DFT results

Task: estimate the HSE06 hybrid DFT result for a Fe$_\text{Rh}$ center in RhZrP [#62] (substituted fraction x = 1/8).
Answer: substitution energy E$_{sub}$ 2.7 eV

Q: What does DFT-LDA give for a V$_\text{Sr}$ (q = 0) center in AlZn$_{2}$SrSi [#107] (supercell size: 25 atoms)?
A: The mean density of states in a window of roughly ±0.4 eV centred on E$_{F}$ is 0.305 states/eV per atom.

Q: What does DFT-LDA give for a neutral Se-on-Te antisite in SrAl2Se2Te2 [Cccm] (28-atom cell, from the pure elements) (remark: doubtful: it includes the strain energy of another functional's geometry)?
A: The ΔE$_{f}$ is -0.6 eV.

Q: What does HISS give for a V$_\text{Zr}$ (q = 0) center in a sheet of ZrSHBr (supercell size: 48 atoms)?
A: The calculated widest band gap in the vicinity of the Fermi level is 2.140 eV, the calculated gap between the highest occupied and lowest unoccupied levels is 0.919 eV, the total magnetic moment per cell is 2 Bohr magnetons and the maximum local spin moment is 0.175 Bohr magnetons.